DFT results

According to CHGNet 0.3.0 (machine-learned potential), Al3InP4 (P-43m) has a volume of 21.9 Å³ per atom.
At the DFT (PBEsol) level, monoclinic ZrO2 (010) (P21/c) (10.4 Å film) shows a mean distance to the nearest neighbour of 2.033 Å, a distance between the film's outermost nuclei of 9.420 Å and a shortest distance between two atoms of 1.917 Å.